{"formula": "HF-promoted aqueous Ge-Ge hydrolysis in germanium modeled as the Ge(GeH3)(OH)2-GeH3 cluster", "case": "3 further explicit waters, etchant at 1 mol/L, direct path with no adduct", "xc": "ωB97M-V/C-PCM//B3LYP-D4", "remark": "this method missed its lab check; ωB97M-V's barriers for Ge and SiGe are far above those from measured etch rates", "maximum Gibbs energy rise from the reactants or any minimum to a later transition state at 25 °C [kJ/mol]": 166.5, "log10 of the pseudo-first-order Eyring rate constant per bond in s⁻¹ at 25 °C and 1 mol/L etchant": -16.4}
{"formula": "cleavage of the Si–Ge bond by HF in water for the Si(GeH3)(OH)2-GeH3 cluster model of SiGe", "case": "3 further explicit waters, etchant at 1 mol/L, associative path", "xc": "PBE0-D3(BJ)/SMD//B3LYP-D4", "remark": "this method missed its lab check; ωB97M-V's barriers for Ge and SiGe are far above those from measured etch rates", "maximum Gibbs energy rise from the reactants or any minimum to a later transition state at 25 °C [kJ/mol]": 55.0, "log10 of the pseudo-first-order Eyring rate constant per bond in s⁻¹ at 25 °C and 1 mol/L etchant": 3.2}
{"formula": "silicon–hydrogen bond scission in Si(OH)2F-H on reaction with HF2⁻ under aqueous conditions", "case": "3 further explicit waters, etchant at 1 mol/L, associative path", "xc": "LC-ωPBE-D3(BJ)/SMD//B3LYP-D4", "remark": "this method missed its lab check", "maximum Gibbs energy rise from the reactants or any minimum to a later transition state at 25 °C [kJ/mol]": 63.9, "log10 of the pseudo-first-order Eyring rate constant per bond in s⁻¹ at 25 °C and 1 mol/L etchant": 1.6}
{"formula": "aqueous cleavage of the In-O bond of In(OH)2(H2O)-OZn(OH)(H2O)2 (a cluster model of an oxide of In, Ga, Zn or Sn, such as IGZO or ITO) by oxalic acid", "case": "3 further explicit waters, etchant at 1 mol/L, a path on which the metal first binds the new group", "xc": "LC-ωPBE-D3(BJ)/SMD//B3LYP-D4", "remark": "this method missed its lab check; the metal has fewer neighbors than in many solids, so may react far more easily than its film; the metal may hold too few waters; ωB97M-V's barriers on metals are below measured ones; forms with a further bridge, which can be much lower, were left out", "maximum Gibbs energy rise from the reactants or any minimum to a later transition state at 25 °C [kJ/mol]": 37.9, "log10 of the pseudo-first-order Eyring rate constant per bond in s⁻¹ at 25 °C and 1 mol/L etchant": 6.1}
{"formula": "the aqueous oxidation of the Si-Si bond of Si(OH)F-Si on an edge of a ten-atom cage cut from silicon and capped with H, as on a (100) face (a cluster model of silicon) by HO2⁻", "case": "3 further explicit waters, etchant at 1 mol/L, multistep oxidation", "xc": "PBE0-D3(BJ)/SMD//B3LYP-D4", "remark": "this method missed its lab check; rough, as its top isn't a saddle", "maximum Gibbs energy rise from the reactants or any minimum to a later transition state at 25 °C [kJ/mol]": 45.7, "log10 of the pseudo-first-order Eyring rate constant per bond in s⁻¹ at 25 °C and 1 mol/L etchant": 4.8}
{"formula": "cleavage of the Si–H bond in the Si(SiH3)(SnH3)(OH)–H cluster model of SiGeSn by HF2⁻ in aqueous solution", "case": "3 further explicit waters, etchant at 1 mol/L, direct path with no adduct", "xc": "ωB97M-V/SMD//B3LYP-D4", "remark": "this method missed its lab check; a lower path may exist", "maximum Gibbs energy rise from the reactants or any minimum to a later transition state at 25 °C [kJ/mol]": 120.5, "log10 of the pseudo-first-order Eyring rate constant per bond in s⁻¹ at 25 °C and 1 mol/L etchant": -8.3, "log k_2 (Eyring, per bond, k_2 in M⁻¹ s⁻¹, 25 °C, infinite dilution)": -8.3}
{"formula": "scission of the Si-N bond of Si(NHSiH3)2(OH)-NHSiH3 (a Si3N4 model cluster) by H2F3⁻ in aqueous solution", "case": "3 further explicit waters, etchant at 1 mol/L, associative path", "xc": "r2SCAN-D4/SMD//B3LYP-D4", "remark": "this method missed its lab check; ωB97M-V's Si-N barriers are far below those from measured etch rates", "maximum Gibbs energy rise from the reactants or any minimum to a later transition state at 25 °C [kJ/mol]": 35.8, "log10 of the pseudo-first-order Eyring rate constant per bond in s⁻¹ at 25 °C and 1 mol/L etchant": 6.5}
{"formula": "Si–O bond cleavage in Si(OSiH3)(OH)2-OH (a cluster model of SiO2) by F⁻ in aqueous solution", "case": "3 further explicit waters, etchant at 1 mol/L, an alternative to the lowest path found, associative path", "xc": "PBE0-D3(BJ)/SMD//B3LYP-D4", "remark": "this method missed its lab check", "maximum Gibbs energy rise from the reactants or any minimum to a later transition state at 25 °C [kJ/mol]": 85.6}
{"formula": "Si–O bond scission by water in the low-k SiOCH cluster model Si(CH3)2(OH)–OSi(OH)3 under aqueous conditions", "case": "3 further explicit waters, in pure water, an alternative to the lowest path found, associative path", "xc": "ωB97M-V/C-PCM//B3LYP-D4", "remark": "this method missed its lab check", "maximum Gibbs energy rise from the reactants or any minimum to a later transition state at 25 °C [kJ/mol]": 142.9}
{"formula": "Ge-H bond oxidation by H2O2 in water (SiGe cluster model Ge(GeH3)2(SiH3)-H)", "case": "3 further explicit waters, etchant at 1 mol/L, one-step oxidation", "xc": "ωB97M-V/SMD//B3LYP-D4", "remark": "this method missed its lab check; B3LYP-D4 and ωB97M-V disagree, so the saddle may be misplaced; probably too high, as this functional overestimates saddles with a long O-O bond; ωB97M-V's barriers for Ge and SiGe are far above those from measured etch rates", "maximum Gibbs energy rise from the reactants or any minimum to a later transition state at 25 °C [kJ/mol]": 156.5, "log10 of the pseudo-first-order Eyring rate constant per bond in s⁻¹ at 25 °C and 1 mol/L etchant": -14.6, "log k_2 (Eyring, per bond, k_2 in M⁻¹ s⁻¹, 25 °C, infinite dilution)": -14.6}
{"formula": "Si-H cleavage by HF(aq) in SiH3-H", "case": "3 further explicit waters, etchant at 1 mol/L, associative path", "xc": "DLPNO-CCSD(T)/CBS//B3LYP-D4 plus ωB97M-V/SMD solvation", "remark": "this method missed its lab check", "maximum Gibbs energy rise from the reactants or any minimum to a later transition state at 25 °C [kJ/mol]": 97.0, "log10 of the pseudo-first-order Eyring rate constant per bond in s⁻¹ at 25 °C and 1 mol/L etchant": -4.2}
{"formula": "the aqueous cleavage of the Ge-Si bond of Ge(GeH3)(SiH3)(OH)-SiH3 (a cluster model of SiGe) by HF", "case": "3 further explicit waters, etchant at 1 mol/L, direct path with no adduct", "xc": "ωB97M-V/C-PCM//B3LYP-D4", "remark": "this method missed its lab check; ωB97M-V's barriers for Ge and SiGe are far above those from measured etch rates", "maximum Gibbs energy rise from the reactants or any minimum to a later transition state at 25 °C [kJ/mol]": 166.2, "log10 of the pseudo-first-order Eyring rate constant per bond in s⁻¹ at 25 °C and 1 mol/L etchant": -16.3}